First-principles data

* Ni2AsSe2, sheet, two layers, turned 180°, Se over As: r²SCAN density of states within about 0.2 eV of the Fermi energy 0.469 states/eV per atom
* In2SeS, two-dimensional crystal: r2SCAN+rVV10 (remark: doubtful) conduction band minimum below the vacuum level 4.24 eV
* BiInP2 in R3m: LDA density of states within about 0.4 eV of the Fermi energy 0.433 states/eV per atom
* NaPoSe2 in I41/amd: GGA-PBEsol density of states within about 0.4 eV of the Fermi energy 0.220 states/eV per atom
* Mn2FeGe (manganese iron germanide) in F-43m: r²SCAN (remark: doubtful: the run may have ended in a false, metastable or unconverged electronic or spin state) net magnetization 2.04 μ_B/atom
* AlGaN2 in R3m, 1 + 1 superlattice: PET-MAD-S 1.6 (machine-learned potential) incompressibility 196 GPa
* VSnO4 (vanadium tin oxide) in Cmmm, 1 + 1 superlattice: AM05 largest local magnetic moment (spin contribution) 0.990 μB
* NaInSe2 in R-3m: PBEsol+SOC calculated energy band gap 0.96 eV
* Ir4Co3Ni3 intermetallic in P4/mmm, 1 + 1 superlattice: vdW-DF-cx (remark: doubtful: it includes the strain energy of another functional's geometry) E_form 0.05 eV per atom
* TaNbAl6 intermetallic in P4/mmm, 1 + 1 superlattice: HSE calculated energy band gap 0.00 eV
* Ta2NiIrP2 (tantalum nickel iridium phosphide) in Pmn21, 2 + 2 superlattice: PBEsol+DMFT maximum PM-phase persistent d-shell moment 0.038 μB, largest instantaneous d-shell magnetic moment 0.989 μB, effective mass enhancement 1.054
* Pt2AuZn in P4/mmm: PET-MAD-S 1.6 (machine-learned potential) c44 87.86 GPa, frequency of the highest optical mode at Γ in the computed cell 182.8 1/cm, ν_VRH 0.342, speed of sound (longitudinal, polycrystalline) 3.855 km/s, polycrystalline transverse sound velocity 1.891 km/s, θD from elastic constants 254.2 K